The reaction O-Si(OEt)3* + NH2 → O-Si(OEt)2(OCHMe)* + NH3 (hydrogen abstraction by a radical; following O-H* + Si(OEt)4 → O-Si(OEt)3* + EtOH; the grafted Si is bonded to one O of the surface) on hydroxylated α-cristobalite SiO$_2$(101) (single silanols, 4.9 OH/nm²) (computational cell spanning 1.63 nm^2) was studied in transition-state theory on HSE06-D3(BJ)//r2SCAN+rVV10 with a ωB97M-V cluster correction (remark: not checked against measurements; depends by tenths of an eV on whether the radical is hydrogen-bonded; depends on whether the radical takes a hydrogen bond), where its base-10 logarithm of the forward reaction rate (s⁻¹ per vacant site) for the gaseous reactant at 1 Torr and 100 °C equals -0.5, its base-10 logarithm of the forward reaction rate (s⁻¹ per vacant site) for the gaseous reactant at 1 Torr and 200 °C equals 0.3, its base-10 logarithm of the forward reaction rate (s⁻¹ per vacant site) for the gaseous reactant at 1 Torr and 300 °C equals 0.8, its base-10 logarithm of the forward reaction rate (s⁻¹ per vacant site) for the gaseous reactant at 1 Torr and 400 °C equals 1.2 and its log10 surface reaction rate constant (s⁻¹, from the adsorbed state, 100 °C) equals 6.1.